{"formula": "cubic GaAs", "case": "under biaxial strain of -1.2% in the (110) plane", "measured": "unstrained GaAs (zincblende, F-43m): electron mass 0.07 m_e", "xc": "PBE", "remark": "doubtful: the gap is so narrow that the bands may be inverted", "CBM effective mass [m₀]": 0.02}
{"formula": "ZnMn₂Te₄", "sg": "Fd3̄m", "case": "under biaxial strain of -0.8% in the (110) plane", "xc": "SevenNet-l3i5 (machine-learned potential)", "mean atomic volume [Å³/atom]": 27.2}